- reactant complex of the gas-phase protolysis CuI + (CH3)2NNH2 → Cu(CH3N(CH3)NH) + HI, multiplicity = 1: ωB97X-D3(BJ) r(Cu–I) of the scissile bond 2.38 Å, Mayer bond order for the copper–iodine bond that undergoes cleavage in the reaction 1.03, r(H–N) of the scissile bond 1.02 Å, Mayer bond order for the hydrogen–nitrogen bond that undergoes cleavage in the reaction 0.95, r(Cu–N) for the bond made in the reaction 1.97 Å, Mayer bond order for the copper–nitrogen bond established in the course of the reaction 0.53